We ran r²SCAN+D3(BJ) on neutral interstitial oxygen in ScZr2ZnN in P4/mmm, tetragonal (supercell size: 30 atoms, reference: pure elements) and found that its E_f is -4.47 eV.
We ran PET-OMat-S (machine-learned potential) on a neutral Co vacancy (next to 8 Co and 4 Nb) in TiTaNbCo9 in P4mm (48-atom cell, from the pure elements) and found that its E_f is 1.66 eV.
When a neutral platinum-site vacancy in ScPtPd2 in P4/mmm, tetragonal (supercell size: 32 atoms, reference: pure elements) is calculated with PBEsol, the E_f is 2.31 eV.
When a neutral copper-site vacancy in Nb3Cu in P4/nmm, tetragonal (32-atom simulation cell, Cu-rich chemical potentials) is calculated with r2SCAN, the E_f is 1.52 eV.
We ran MACE-MPA-0 (machine-learned potential) on neutral antisite cobalt on the iron sublattice in FeCoPd2 in I4/mmm, tetragonal (supercell size: 32 atoms, reference: pure elements) and found that its E_f is 0.31 eV.
When neutral antisite niobium on the aluminum sublattice (next to 6 Al and 8 Ru) in Nb2Ru7Al5 in P2/m, monoclinic (supercell size: 28 atoms, reference: pure elements) is calculated with LDA (remark: doubtful: it includes the strain energy of another functional's geometry), the E_f is 0.18 eV.
When a neutral aluminum-site vacancy in AgAlSiTe4 in I-4, tetragonal (supercell size: 35 atoms, reference: pure elements) is calculated with optB88-vdW (remark: doubtful: it includes the strain energy of another functional's geometry), the E_f is 2.89 eV.
When neutral antisite tin on the selenium sublattice (site 2 of 2) in La4SnSbSe2 in P2/m, monoclinic (supercell size: 32 atoms, reference: pure elements) is calculated with r2SCAN, the E_f is 2.88 eV.